Computed values

According to r²SCAN+rVV10, the reaction O-H* + MoO2Cl2 → O-MoO2Cl* + HCl at a full inhibitor layer of CF3COOH (bound by CF3COOH + OH* → C2O2F3* + H2O; 3.4 per nm²), less one molecule per cell, on a-SiO2 (4.1 OH/nm²) (slab cell with a surface area of 1.45 nm²) (remark: not checked against measurements; one patch of a glass that a learned potential made; the slab has a lower form) has a saddle-point energy relative to the isolated reactants of 0.26 eV, a barrier height measured from the adsorbed state of 0.99 eV, a reaction energy to the adsorbed products, relative to the separated reactants of -0.28 eV and a reaction energy to the fully separated products, referenced to the separated reactants of 0.10 eV.